Computed values

When a Bi vacancy defect (Vac_Bi) in Bi3GaS6 [Cmc21] (site 8b at 0.19 0.4 0.07, in the growth that favours it most) is calculated with r2SCAN+rVV10 with HSE06 band edges (remark: further charges may be stable), the formation energy (charge -3, Fermi level at VBM) is 4.39 eV. We ran HSE06 hybrid DFT on interstitial W in La6WO12 [R-3] (remark: further charges may be stable) and found that its (+6/+5) thermodynamic transition level above the valence band edge is 2.19 eV, its (+6/+5) thermodynamic transition level below the conduction band edge is 2.38 eV, its (+5/+4) thermodynamic transition level above the valence band edge is 2.35 eV, its (+5/+4) thermodynamic transition level below the conduction band edge is 2.22 eV, its (+4/+3) thermodynamic transition level above the valence band edge is 2.99 eV and its (+4/+3) thermodynamic transition level below the conduction band edge is 1.58 eV. When Li on Ca's site in CaMgP2O7 [P-1] is calculated with r2SCAN with HSE06 band edges (remark: further charges may be stable), the emission FWHM at 300 K for electron capture in charge state 0 is 0.86 eV. When the (001) face of SbAsS3 [Pnma] (terminated by S over AsS) is calculated with r2SCAN+rVV10, the surface energy γ is 0.19 J m-2. When the Li-vacancy pair (Li_Ga–Vac_O) in beta-gallium oxide is calculated with r2SCAN meta-GGA, the (+2/+1) thermodynamic transition level above the valence band edge is -0.08 eV, the (+1/0) thermodynamic transition level above the valence band edge is 0.24 eV and the (0/-2) thermodynamic transition level above the valence band edge is 2.61 eV. We ran r2SCAN meta-GGA on a neutral Pr vacancy defect (Va_Pr) in PrV2Al20 [Fd-3m] (Pr-rich) and found that its formation energy before geometry optimization is 2.82 eV and its change in the non-4f part of the net moment is 0.0 μB. We ran r2SCAN with HSE06 band edges on a La vacancy defect (Vac_La) in tetragonal lanthanum oxyfluoride and found that its (+1/0) thermodynamic transition level above the valence band edge is 1.35 eV, its (+1/0) thermodynamic transition level below the conduction band edge is 5.01 eV, its (-2/-3) thermodynamic transition level above the valence band edge is 1.94 eV and its (-2/-3) thermodynamic transition level below the conduction band edge is 4.42 eV. We ran HSE06 hybrid DFT on the (111) face of Heusler Ru2CrGe (terminated by Ge over Ru, from the bulk band edges) and found that its ionization potential is 4.55 eV. When a Li-on-Be substitution (Li_Be) in BeSeO3·H2O [P212121] is calculated with HSE06 hybrid DFT, the (+1/0) thermodynamic transition level above the valence band edge is 0.91 eV, the (+1/0) thermodynamic transition level below the conduction band edge is 5.67 eV, the (0/-1) thermodynamic transition level above the valence band edge is 1.05 eV and the (0/-1) thermodynamic transition level below the conduction band edge is 5.53 eV. When a F interstitial defect (F_i) in hexagonal boron nitride (in the growth that favours it most) is calculated with r2SCAN+rVV10 with HSE06 band edges (remark: further charges may be stable), the formation energy (charge 0, Fermi level at VBM) is 3.09 eV and the formation energy (charge -1, Fermi level at VBM) is 4.52 eV. When Zr on Hf's site next to a vacancy of O in HfO2 [Pca21] is calculated with HSE06 hybrid DFT, the pair binding energy (isolated defects minus complex) for Fermi level at the host's own trapped hole's level is 0.01 eV, the pair binding energy (isolated defects minus complex) for EF at midgap is 0.01 eV, the pair binding energy (isolated defects minus complex) for EF at the CBM is -0.11 eV and the pair binding energy (isolated defects minus complex) for neutral defects is 0.09 eV. When an Al-on-Te substitution (Al_Te) in Te2SeO7 [Pmn21] (in equilibrium with the phases into which the crystal would decompose) is calculated with r2SCAN+rVV10 with HSE06 band edges (remark: further charges may be stable), the formation energy (charge -1, Fermi level at VBM) is 3.13 eV and the formation energy (charge -3, Fermi level at VBM) is 7.33 eV. When interstitial O (O_i) in β-silver metavanadate [Cm] is calculated with r2SCAN with HSE06 band edges, the number of unpaired electrons (q = +1) is 1, the number of unpaired electrons (q = 0) is 0.00 and the number of unpaired electrons (q = -2) is 0.00. When the (010) face of C8H40N4O16P4 [P21/c] (terminated by H over H, CH (out of CH3), O (out of PO), H (out of H2N), O, HN (out of H2N), P (out of PO), 2 H (out of CH3), CHO and O, from the bulk band edges) is calculated with HSE06 hybrid DFT, the ionization potential is 7.36 eV. When a neutral Ir vacancy defect (Vac_Ir) in Y5Ir3 [P63/mcm] (Ir-rich) is calculated with r2SCAN meta-GGA, the energy of formation is 2.13 eV. When antisite Sr on the Ca sublattice (Sr_Ca) in double perovskite Sr2CaWO6 [P21/c] (in the growth that favours it most) is calculated with r2SCAN with HSE06 band edges (remark: further charges may be stable), the formation energy (charge +2, Fermi level at VBM) is -1.21 eV, the formation energy (charge +1, Fermi level at VBM) is -0.75 eV and the formation energy (charge 0, Fermi level at VBM) is 0.28 eV. We ran r2SCAN with HSE06 band edges on a H interstitial defect (H_i) in Ag2Al2TeS3 [C2] and found that its ZPL energy for electron capture by the 0 charge state is 1.42 eV, its reorganization energy for electron capture by the q = 0 defect is 0.44 eV, its mean phonon energy of the q → q − 1 electron-capture transition with q = 0 is 93 meV, its classical activation energy for non-radiative electron capture by a centre of charge 0 is 0.54 eV, its photoluminescence peak energy for radiative recombination of a conduction-band electron with the defect in charge state 0 is 0.97 eV and its emission FWHM at 300 K for electron capture in charge state 0 is 0.49 eV. When the (001) face of WO3 (tungsten trioxide) [P-421m] (terminated by half a layer of O over W) is calculated with r2SCAN meta-GGA, the offset of the empty surface band minimum below the bulk CBM is 0.42 eV and the half the trace of the surface stress tensor (tensile positive) is 3.4 N/m. When CrH2P3O10·2H2O [P2/c] is calculated with r2SCAN+U+rVV10, the shortest H–O bond length is 0.97 Å, the shortest P–O bond length is 1.50 Å and the shortest Cr–O bond length is 1.95 Å. We ran HSE06 hybrid DFT on a Ga-on-Ge substitution (Ga_Ge) in alpha-cristobalite germanium dioxide [P41212] and found that its (0/-1) thermodynamic transition level above the valence band edge is 1.60 eV and its (0/-1) thermodynamic transition level below the conduction band edge is 3.85 eV. When a Dy vacancy defect (Vac_Dy) in BaDy2PdO5 [P4/mbm] is calculated with r2SCAN with HSE06 band edges (remark: further charges may be stable; 4f levels left out), the (-2/-3) thermodynamic transition level above the valence band edge is 0.96 eV and the (-2/-3) thermodynamic transition level below the conduction band edge is 2.92 eV. When As vacancy in zinc-blende GaAs [F-43m] is calculated with HSE06 hybrid DFT (remark: v_As can rearrange into a lower defect), the total magnetisation (charge state +3) is 0 μB, the total magnetisation (charge state +1) is 0 μB and the total magnetisation (charge state -1) is 0 μB. When As on O's site in cubic Y2O3 [Ia-3] (in the growth that favours it most) is calculated with r2SCAN with HSE06 band edges (remark: further charges may be stable), the formation energy with the Fermi level at midgap is 3.27 eV. We ran r2SCAN+rVV10 with HSE06 band edges on a C vacancy defect (Vac_C) in C18H18Br2N2 [P21/c] (site 4e at 0.19 0.09 0.39) and found that its 0–0 transition energy for hole capture starting from charge state -1 is 2.99 eV, its Franck–Condon relaxation energy on hole trapping by the -1 charge state is 1.78 eV, its emission peak energy for radiative hole capture in charge state -1 is 1.21 eV and its emission FWHM at 300 K for hole capture in charge state -1 is 0.73 eV. When a H interstitial defect (H_i) in AgAl3As2Te2 [P-4m2] is calculated with r2SCAN+rVV10 with HSE06 band edges, the (+1/-1) thermodynamic transition level above the valence band edge is 0.31 eV and the (+1/-1) thermodynamic transition level below the conduction band edge is 1.22 eV. When an In-on-Zn substitution (In_Zn) in Ruddlesden-Popper K3Zn2F7 is calculated with r2SCAN with HSE06 band edges, the (+1/-1) thermodynamic transition level above the valence band edge is 5.12 eV and the (+1/-1) thermodynamic transition level below the conduction band edge is 1.51 eV. We ran r2SCAN+rVV10 on a self-trapped hole polaron in K4ZnAs2 [R-3m] (remark: no self-trapped carrier was found) and found that its E_trap is 0.00 eV. We ran r2SCAN meta-GGA on a neutral Gd vacancy in Gd5Ru2O12 [C2/m] (site 4i at 0.31 0 0.67, Gd-rich) and found that its energy of formation is 12.23 eV. When a F-on-S substitution (F_S) in Er2HfS5 [Pnma] (site 8d at 0.1 0.04 0.66, in the growth that favours it most) is calculated with r2SCAN with HSE06 band edges, the formation energy with the Fermi level at midgap is 0.15 eV. When interstitial In (In_i) in InVO4 (indium vanadate) [Cmcm] is calculated with r2SCAN with HSE06 band edges, the number of unpaired electrons (q = +3) is 0.00, the number of unpaired electrons (q = +2) is 1, the number of unpaired electrons (q = +1) is 0.00 and the number of unpaired electrons (q = -1) is 2. When a Mg-on-Cu substitution (Mg_Cu) in delafossite copper indium oxide is calculated with HSE06 hybrid DFT, the (+1/0) thermodynamic transition level above the valence band edge is 1.59 eV and the (+1/0) thermodynamic transition level below the conduction band edge is 0.10 eV. When a Sc vacancy defect (Vac_Sc) in YScO2Se [P21/m] (in the growth that favours it most) is calculated with r2SCAN with HSE06 band edges, the formation energy with the Fermi level at midgap is 2.35 eV.